BaIn2As [P4mm]
functional: r2SCAN+rVV10
plasma frequency: 3.24 eV
rms Fermi velocity: 7.47 ×10⁵ m/s
resistivity times mean free path: 35.7 ×10⁻¹⁶ Ω m²
lowest plasma frequency: 0.87 eV
highest plasma frequency: 3.92 eV
resistivity times mean free path along best axis: 24.7 ×10⁻¹⁶ Ω m²

TlPbO2Br [P21/m]
functional: r2SCAN+rVV10
mean Bader basin volume (Tl): 18.3 Å³
mean Bader basin volume (Pb): 25.5 Å³
mean Bader basin volume (Br): 33.8 Å³
mean Bader basin volume (O): 13.9 Å³

MnPd5Sn3 [P63/mcm]
functional: r²SCAN
formation energy: -0.5 eV per atom

Ba5Ge2Te2 [Cmce]
functional: r2SCAN+rVV10
bulk over shear modulus: 1.78
longitudinal sound speed: 3.26 km/s
transverse sound speed: 1.85 km/s
mean sound speed: 2.05 km/s
Debye temperature: 182 K
minimum lattice thermal conductivity: 0.34 W/(m K)